DFT results

At the r2SCAN meta-GGA level, Ba2Ga2TaNbO10 (space group P-1) shows a mean Nb–neighbor distance (6 nearest neighbors) of 1.994 Å.